Calculated properties

ordered TaAs0.4P0.6 in P-6m2
functional: GAM
near-Fermi-level density of states (DOS, window half-width ≈ 0.4 eV): 0.170 states/eV per atom

Ca2BiAs in P4/mmm, point defect Sn(Bi), 1 of 8 replaced
functional: OFR2
near-Fermi-level density of states (DOS, window half-width ≈ 0.4 eV): 0.401 states/eV per atom

1T-VSe2 in P-3m1
functional: r²SCAN+D3(BJ)
near-Fermi-level density of states (DOS, window half-width ≈ 0.4 eV): 0.581 states/eV per atom
spin polarisation of the electronic states near the Fermi level: 78.24 %
maximum site-projected spin moment: 1.300 Bohr magnetons

tantalum disulfide, point defect N(S) in a sheet, 4.17% N doping
functional: HSE06
near-Fermi-level density of states (DOS, window half-width ≈ 0.4 eV): 0.215 states/eV per atom

Hf2TiCu4Si4 in C2/m, neutral Si vacancy (next to 6 Cu, 2 Hf and 1 Ti), 33-atom cell
functional: r2SCAN
near-Fermi-level density of states (DOS, window half-width ≈ 0.4 eV): 0.445 states/eV per atom

AgAuSn2 in Pnnm
functional: WC
near-Fermi-level density of states (DOS, window half-width ≈ 0.4 eV): 0.351 states/eV per atom

Sr2AuAg3Al4 in C222, Si substituting for Al (site 2 of 3), 1 in 12
functional: HSE06
near-Fermi-level density of states (DOS, window half-width ≈ 0.4 eV): 0.375 states/eV per atom

Hf3Ta2Ga3 in P-31m, neutral Ta-on-Ga antisite, 48-atom cell
functional: HSE06
near-Fermi-level density of states (DOS, window half-width ≈ 0.4 eV): 0.379 states/eV per atom

BaSrZn2Sn2 in P-3m1
functional: MS0
near-Fermi-level density of states (DOS, window half-width ≈ 0.4 eV): 0.305 states/eV per atom

RuPt2Ni2Al5 in P4mm
functional: AM05
near-Fermi-level density of states (DOS, window half-width ≈ 0.4 eV): 0.394 states/eV per atom

TaNbMoS5Se in P1
functional: LDA
near-Fermi-level density of states (DOS, window half-width ≈ 0.4 eV): 0.613 states/eV per atom

Sc4IrNi2Zn in R-3m, neutral point defect V(Zn), 32-atom host supercell
functional: HSE06
near-Fermi-level density of states (DOS, window half-width ≈ 0.4 eV): 0.425 states/eV per atom

SnSTe in I4_1md, neutral point defect Te(Sn), 24-atom host supercell
functional: HSE06
near-Fermi-level density of states (DOS, window half-width ≈ 0.4 eV): 0.178 states/eV per atom

HfPd5Zn in P4/mmm, neutral point defect Zn(Hf), 28-atom host supercell
functional: PBEsol
near-Fermi-level density of states (DOS, window half-width ≈ 0.4 eV): 0.664 states/eV per atom

AuBiAs in P2_13
functional: HSE06
near-Fermi-level density of states (DOS, window half-width ≈ 0.4 eV): 0.378 states/eV per atom

TiNbTe in P4/nmm
functional: TM
near-Fermi-level density of states (DOS, window half-width ≈ 0.4 eV): 0.750 states/eV per atom